Calculated properties

crystal	space group	system	method	remark	result
formation of CH₃C(CH₂)NH₂* and C* from CH₃C(C)(CH₂)NH₂* on the Mo/N-terminated (001) facet of β-phase Mo₂N	-	-	optB88-vdW//rev-vdW-DF2	not checked against measurements	reaction energy E_rxn, non-interacting separate adsorbates -0.45 eV
gas-phase reaction NH2CH2CH2NH2 → CH2CHNH2 + NH3	-	-	RPBE//PBE0-D3(BJ)	not checked against measurements	reaction enthalpy at 298 K -1.1 kJ/mol
O₂_i molecule in a-In-Ga-Zn-O at an In:Ga:Zn atomic ratio of 1:3:6	-	at a site beside a void where it rests at charge 0 as a triplet O2 molecule, with O bonded to no metal, and O bonded to no metal, Fermi level at the conduction band minimum, against O2 gas	HISS	a learned potential made the glass; not checked against measurements, and a related check on crystals missed; without dispersion; one site in one model	energy required to form the defect in charge state 0 0.31 eV; energy required to form the defect in charge state -1 -0.38 eV; energy required to form the defect in charge state -2 -1.42 eV
one added water molecule (whole or as two hydroxyls) in amorphous In-Zn oxide (In:Zn = 1:3)	-	Fermi level at the conduction band minimum, against water vapour	DFT-r2SCAN	a learned potential made the glass; not checked against measurements, and a related check on crystals missed; without dispersion; the sites that gave a value needn't be typical	standard deviation over sites beside voids of the formation energy (charge 0, as a whole molecule) 0.30 eV
clean Cu(111)	-	reaction C2F3O2* → C2F3O* + O* at a full inhibitor layer of CF3COOH (bound by CF3COOH → C2O2F3* + ½ H2; 6.1 per nm²), 1.48 nm² cell	r2SCAN+rVV10	other bonds change too	dTS(C–O) of the bond cleaved in the reaction 1.96 Å; lower limit on the imaginary-mode wavenumber at the TS 352 cm⁻¹
solid Nb(C9H20N3)(NMe2)4 (C9H20N3 has SMILES CCN=C([N-]C(C)(C)C)N(C)C)	-	molecular crystal, space group P21/c, 4 formula units per primitive cell, hypothetical packing copied from the Ta analogue	r2SCAN-D4//rev-vdW-DF2	the same calculation in rev-vdW-DF2 missed its lab check on differences between like compounds	magnitude of the static lattice energy (vibrations neglected) 109.3 kJ/mol; heat of sublimation at 298 K 106.6 kJ/mol; D4 vdW part of the vibrationless sublimation energy 77.7 kJ/mol
gas-phase reaction Si(OCH3)3(CH2CH2CH3) + Si(OH)2(OSiH3)2 → Si(OCH3)2(CH2CH2CH3)(OSi(OH)(OSiH3)2) + CH3OH	-	second reactant: a molecular model of a geminal silanol; surface modeled: silica	PW6B95-D3(BJ)//ωB97X-D3(BJ)	not checked against measurements	singlet TS enthalpy relative to isolated reactants (T = 298 K) 48.4 kJ/mol
InGaZnO₄ in a low-density amorphous state at 5.53 g/cm³	-	Zn atom (bonded to 4 O; 3.82 Å from the defect) at interstitial H (charge +1; as a hydroxyl; nearest metals Ga at 2.3 Å, In at 2.8 Å, In at 2.9 Å, In at 3.2 Å and In at 3.3 Å)	DFT-r2SCAN	such values missed their lab check; a learned potential made the glass; the sign means little, as η is near 1	QCC C_Q for Zn-67 43.2 MHz; η (EFG) 0.98
monoclinic ordered In₀.₁₂₅Al₀.₈₇₅N	No. 8	B in an interstitial position (Bᵢ), an ordered alloy	DD-RSH-CAM	a lower state may be missing; this method missed its lab check	ε(3+/2+) − Ev 2.94 eV; Ec − ε(3+/2+) 2.28 eV; ε(2+/1+) − Ev 3.37 eV; Ec − ε(2+/1+) 1.86 eV; ε(1+/0) − Ev 4.23 eV; Ec − ε(1+/0) 1.00 eV
a-In–Ga–Zn–O with cation ratio In:Ga:Zn = 1:1:2	-	Ga atom (neighbours O at 1.80, 1.83 and 1.87 Å; nearest metal Zn at 2.75 Å; 1.88 Å from the defect) with the most spin in its sphere at an O vacancy (charge +1; the missing O was bonded to 1 In, 1 Ga and 2 Zn; nearest metals Zn at 1.8 Å, Ga at 1.9 Å, In at 2.2 Å, Zn at 2.4 Å and In at 3.4 Å)	HSE06 on r2SCAN geometries	a learned potential made the glass; it may ionize in a larger cell; this form is never the stable one in HSE06	s-like net spin within the atom's PAW radius 0.051 electrons; p-orbital spin population in the atom's PAW sphere 0.076 electrons; d contribution to the atomic spin moment inside the PAW sphere 0.015 electrons
boron–silver neutral-atom pair in isolation	-	lowest electronic state found, classical scattering by the repulsive part of the potential, by centre-of-mass energy	scalar-relativistic ωB97M-V	not checked against measurements	transport cross section at 100 eV 2.35 Å²; transport cross section at 300 eV 1.39 Å²; transport cross section at 1000 eV 0.644 Å²; transport cross section at 3000 eV 0.277 Å²
reaction Si2H6* → SiH3SiH2* + H* on Si-terminated ZrSi2(021) (axes c < a < b)	-	-	RPBE//rev-vdW-DF2	not checked against measurements; a pose with a barely broken bond is lower	reaction energy E_rxn, non-interacting separate adsorbates -1.33 eV